DFT results

At the optB86b-vdW level, CeOsSi3 [I4mm] shows a density of states within about 0.2 eV of the Fermi level of 1.020 states/eV per atom.
According to PBEsol+D3(BJ), the CuRbCl$_{3}$(100) surface [I4/mcm] (14.1 Å thick) (remark: doubtful: the k-mesh, or the interpolation on it, may be too coarse) has a density of states within about 0.2 eV of the Fermi level of 0.128 states/eV per atom.
According to vdW-DF-C09, the Ir$_{3}$Y$_{2}$LaMg$_{3}$(010) surface [Amm2] (12.5 Å thick) has a density of states within about 0.2 eV of the Fermi level of 0.468 states/eV per atom.
According to r2SCAN, the Al$_{2}$Ni(100) surface [C2/m] (6.4 Å thick) (remark: doubtful) has a density of states within about 0.2 eV of the Fermi level of 0.464 states/eV per atom.
At the PBEsol level, a film, in (110) orientation, of Cu$_{5}$Mg (parent-cubic {311} orientation, thickness of about 10 Å, with replacement of the outermost copper by palladium) (remark: doubtful) shows a density of states within about 0.2 eV of the Fermi level of 0.358 states/eV per atom.
According to HSE06, the GaNi$_{2}$Y$_{2}$(010) surface [Immm] (10.6 Å thick) has a density of states within about 0.2 eV of the Fermi level of 0.588 states/eV per atom.
According to LDA, the Al$_{2}$GaCa$_{2}$(010) surface [C2/m] (4.5 Å thick) has a density of states within about 0.2 eV of the Fermi level of 0.597 states/eV per atom.
At the rev-vdW-DF2 level, the (110) surface of RhBi4 [P4/nbm] (19.9 Å film) (remark: doubtful) shows a density of states within about 0.2 eV of the Fermi level of 0.514 states/eV per atom.
At the PBEsol level, the InHf$_{4}$MgN$_{2}$(11$\bar{2}$0) surface [P$\bar{6}$m2] (6.4 Å thick) shows a density of states within about 0.2 eV of the Fermi level of 0.630 states/eV per atom.
At the OFR2 level, the In$_{3}$Ni$_{7}$(100) surface [C2/m] (6.5 Å thick) shows a density of states within about 0.2 eV of the Fermi level of 1.132 states/eV per atom.
At the rev-vdW-DF2 level, the Mo$_{8}$WNb$_{2}$(001) surface [C2/m] (20.4 Å thick) shows a density of states within about 0.2 eV of the Fermi level of 0.708 states/eV per atom.
According to HSE06, the (010) surface of Hf4Zr2CN5 [C2/m] (9.6 Å film) has a density of states within about 0.2 eV of the Fermi level of 0.285 states/eV per atom.
According to HSE06, Pd7CuP2 [I4/mmm] (remark: doubtful) has a density of states within about 0.2 eV of the Fermi level of 0.355 states/eV per atom.
At the PBEsol level, the (001) surface of MnFeB3 [Cmcm] (8.8 Å film) shows a density of states within about 0.2 eV of the Fermi level of 0.545 states/eV per atom, a spin polarisation near the Fermi level of -26.58 % and a largest spin moment on one atom of 2.271 μB.
According to HSE06+D3(BJ), a sheet of PdZrMoSe6 [Cm] (2 layers) has a density of states within about 0.2 eV of the Fermi level of 0.188 states/eV per atom.
At the LDA level, the AlB2-type YB$_{2}$(10$\bar{1}$1) surface (20.5 Å thick) shows a density of states within about 0.2 eV of the Fermi level of 0.334 states/eV per atom.
According to HSE06, the (100) surface of MoCr4 [I4/m] (16.1 Å film) has a density of states within about 0.2 eV of the Fermi level of 0.517 states/eV per atom.
According to r2SCAN+D3(BJ)-ATM, Al$_{2}$AgMgSr [Imm2] has a density of states within about 0.2 eV of the Fermi level of 0.466 states/eV per atom.
At the r2SCAN+SOC level, the Al$_{6}$RhIr$_{5}$(010) surface [Cmmm] (12.7 Å thick) shows a density of states within about 0.2 eV of the Fermi level of 0.300 states/eV per atom.
At the LDA level, a (001) film of Mg2Zr2Zn (about 10 Å thick (on the ordered crystal's own axes), with In for the outermost Mg) shows a density of states within about 0.2 eV of the Fermi level of 1.122 states/eV per atom.
According to r2SCAN, the ordered W$_{0.5}$Mo$_{0.5}$(010) surface [Amm2] (4.4 Å thick) (remark: doubtful) has a density of states within about 0.2 eV of the Fermi level of 0.855 states/eV per atom.
At the HISS level, V$_{2}$NiSe$_{4}$ [C2/m] shows a density of states within about 0.2 eV of the Fermi level of 0.239 states/eV per atom.
At the r2SCAN level, CrO4Ru(100) surface [#65] (thickness t = 12.6 Å) (remark: doubtful) shows a density of states within about 0.2 eV of the Fermi level of 0.307 states/eV per atom, a spin polarisation near the Fermi level of 60.70 % and a largest spin moment on one atom of 2.190 μB.
According to HSE06, the (10-10) surface of Ni2Si [P-62m] (11.1 Å film) has a density of states within about 0.2 eV of the Fermi level of 0.324 states/eV per atom.